DFT-PBE run on TiTaPb2O6 in Fm-3m, cubic finished: D(EF) = 0.281 states/eV per atom
DFT-PBE run on BiCuH4 in Cmmm, orthorhombic, at 4 GPa finished: D(EF) = 0.200 states/eV per atom
PBEsol+D3(BJ) run on Al3NSb2 in P3m1, trigonal, -1.2% biaxial strain in the (0001) plane finished: D(EF) = 0.261 states/eV per atom
DFT-r2SCAN run on tungsten in Im-3m, cubic finished: D(EF) = 0.352 states/eV per atom
DFT-PBEsol run on rock-salt vanadium nitride, on the lattice of VC finished: D(EF) = 0.867 states/eV per atom, mean magnitude of the group velocity on the Fermi surface = 4.545 10⁵ m/s
DFT (LDA) run on PdNi3Ge4 in Pm, at 10 GPa finished: D(EF) = 0.248 states/eV per atom
DFT-PBEsol run on PtPdGeSi in Pm, monoclinic, at 10 GPa finished: D(EF) = 0.244 states/eV per atom
WC run on NbGeC2 in P63mc, at 6 GPa (remark: doubtful) finished: D(EF) = 0.408 states/eV per atom
rVV10 run on TiGeSe4 in P2/m, monoclinic finished: D(EF) = 0.348 states/eV per atom, VRH shear modulus G = 14.49 GPa, Young's modulus (Voigt–Reuss–Hill average) = 38.61 GPa
DFT-PBEsol run on beta-titanium finished: D(EF) = 2.059 states/eV per atom, mean magnitude of the group velocity on the Fermi surface = 3.138 10⁵ m/s
DFT-PBEsol run on InMoTa2 in Fm-3m, cubic finished: D(EF) = 1.532 states/eV per atom, mean magnitude of the group velocity on the Fermi surface = 2.293 10⁵ m/s
DFT-r2SCAN run on MoV2TaCN3 in P3m1, trigonal, +2.4% biaxial strain in the (0001) plane finished: D(EF) = 0.274 states/eV per atom, ΔE vs. the undeformed cell = 22.29 meV atom⁻¹, mean in-plane normal stress in the tension-positive convention = 14.82 GPa
DFT-PBE run on Ni2PAs in C2/m, monoclinic, at 8 GPa finished: D(EF) = 0.416 states/eV per atom
AM05 run on AuHgSn8 in C222 (remark: doubtful) finished: D(EF) = 0.304 states/eV per atom
DFT-PBEsol run on Ta2TiC2 in R-3m, on the lattice of Ta2VC2 finished: D(EF) = 0.219 states/eV per atom
LAK run on NbCo2 in P-3m1 finished: D(EF) = 0.889 states/eV per atom, mean magnitude of the group velocity on the Fermi surface = 3.935 10⁵ m/s, DOS spin polarization near EF = -36.11 %, highest spin magnetic moment among all atomic sites = 1.860 μB